Computed values

| Crystal | Case | Functional | Remark | Result |
|---|---|---|---|---|
| Ga_Si defect near the interface of Si₃N₄ with the polar faces of Al₀.₂₅Ga₀.₇₅N | 2.8 Å into the amorphous Si3N4 from interface 2, the N face, (000-1), of Al0.25Ga0.75N against Si3N4, at a site bonded to 4 N, Fermi level at the VBM of Al0.25Ga0.75N, against α-Ga and Si | r²SCAN | one site in one model; not converged with the cell's size; not checked against measurements | defect formation energy in charge state +1 -0.60 eV; defect formation energy in charge state 0 0.74 eV; defect formation energy in charge state -1 1.82 eV; defect formation energy in charge state -3 9.79 eV |
| CCCCC* on Al/Cu-terminated θ-CuAl₂(101) | - | r2SCAN+rVV10//rev-vdW-DF2 | the same calculation in rev-vdW-DF2 missed its lab check; the surface itself rearranges | formation energy ΔE_f with respect to gaseous CH₄ and H₂ 10.58 eV |
| Zr on Si's site near the interface of Hf0.5Zr0.5O2/SiO2 on Si(001) | 0.4 Å into the amorphous SiO2 from interface 3, the second interface of SiO2 with Hf0.5Zr0.5O2, at a site bonded to 4 O, Fermi level at the VBM of Si, against hcp Zr and Si | HSE | one site in one model; a hybrid's energy for a metal is a doubtful reference; not checked against measurements | defect formation energy in charge state 0 -1.06 eV |
| interstitial Cl in amorphous In-Zn oxide (In:Zn = 2:1) | at a site where it rests at charge -1 as a chloride ion, with Cl bonded to Zn at 2.32 Å, Zn at 2.35 Å, In at 2.60 Å, Fermi level at the conduction band minimum, against ½Cl2 | HISS | a learned potential made the glass; not checked against measurements; one site in one model; includes a lasting rearrangement of the glass | formation energy in charge state -1 -0.75 eV |
| In vacancy near the interface of pseudomorphic In₀.₅Ga₀.₅As on InP(001) | 5.1 Å into the In0.5Ga0.5As from interface 1, at a site bonded to 4 As, Fermi level at the VBM of In0.5Ga0.5As, against tetragonal In | r²SCAN | one site in one model; not checked against measurements | defect formation energy in charge state -1 3.57 eV; defect formation energy in charge state -2 3.75 eV; defect formation energy in charge state -3 4.15 eV |
| SiHCl₂ on Si-terminated NiSi₂(111) with a preadsorbed CH₂CHCH₂ density of 5.2 × 10¹⁴ cm⁻² | cell cross-section 1.15 nm^2 | r2SCAN+rVV10//rev-vdW-DF2 | the same calculation in rev-vdW-DF2 missed its lab check on clean surfaces; the surface itself rearranges; the layer has a lower arrangement that the search missed; the search may have missed a lower arrangement of the layer | formation energy relative to HCl(g), SiH₄(g) and H₂(g) -1.64 eV; E_ads − E_ads(clean surface), positive if weaker 0.93 eV |
| SiHI2 adsorbed on Si-terminated MnP-type RhSi(011) (axes b < a < c) precovered with 8.2 I per nm² | 1.58 nm² cell | optB88-vdW//rev-vdW-DF2 | the same calculation in rev-vdW-DF2 missed its lab check on clean surfaces; the layer rearranges into a higher form than its reference, and a lower one may exist | formation energy relative to HI(g), SiH₄(g) and H₂(g) -0.48 eV |
| BH2 adsorbed on Ir(211) precovered with 1.6 acac per nm² | 1.82 nm² cell, acac: acetylacetonate | RPBE//rev-vdW-DF2 | the same calculation in rev-vdW-DF2 missed its lab check on clean surfaces; the layer rearranges into a lower form than its reference; an adsorbed state may be short-lived; the search may have missed a lower arrangement of the layer | formation energy ΔE_f with respect to gaseous BH₃ and H₂ -1.88 eV |
| HCOO adsorbed on Mo(321) with an I precoverage of 5.4 nm⁻² | cell cross-section 1.11 nm^2 | optB88-vdW//rev-vdW-DF2 | the same calculation in rev-vdW-DF2 missed its lab check on clean surfaces; the layer rearranges into a higher form than its reference, and a lower one may exist | formation energy relative to H₂O(g), CH₄(g) and H₂(g) 0.68 eV; E_ads − E_ads(clean surface), positive if weaker 1.27 eV |
| missing O atom near the interface of amorphous La₂O₃ with amorphous SiO₂ | 4.1 Å deep in amorphous La₂O₃ measured from interface 1, site bonded to 4 La atoms, Fermi level at its own VBM, O₂ molecules as reservoir | HISS | one site in one model; a nearby site is lower; a lower state of another sort isn't counted; a lower structure may be missing; not checked against measurements | defect formation energy in charge state +2 -2.00 eV |
| oxygen interstitial (O_i) in amorphous In-Zn oxide with In:Zn = 5:1 | site hosting a peroxo group at defect charge 0, each O bound to two In (2.12, 2.19 Å for one and 2.18, 2.42 Å for the other), Fermi level at the bottom of the conduction band, with respect to 1/2 O₂ | HSE06 (relaxed in HSE06) | a learned potential made the glass; not checked against measurements, and a related check on crystals missed; one site in one model | formation energy in charge state -2 0.03 eV |
| Si monovacancy in the vicinity of the Si₀.₇₅Ge₀.₂₅(001)/SiO₂ interface with Si₀.₇₅Ge₀.₂₅ biaxially strained to the Si lattice parameter | z = 0.9 Å into Si₀.₇₅Ge₀.₂₅ from interface 1, NN: 2 O + 2 Si, E_F = Si₀.₇₅Ge₀.₂₅ VBM, against Si | r²SCAN | one site in one model; the defect moves or rebonds away from this site; includes a wider rearrangement of the stack; not checked against measurements | defect formation energy in charge state -1 1.93 eV |